Simulation summary

Pt$_{2}$Cu$_{2}$InSn in I4mm
functional: vdW-DF2
atomic volume: 19.3 Å^3/atom

Al4PAs2Sb in R3m, at 6 GPa
functional: PBEsol
remark: without LO-TO splitting
highest optical phonon frequency at Γ: 456 cm^-1

Fr$_{2}$Li$_{3}$I$_{5}$ in C2/m
functional: HSE06
theoretical band gap: 4.59 eV

BaGe$_{2}$ in P$\bar{3}$m1, at the lattice parameters of BaSi$_{2}$
functional: PBEsol
density of states N(E) averaged over approximately E$_{F}$ ± 0.2 eV: 0.170 states/eV per atom
average Fermi velocity: 5.295 10⁵ m/s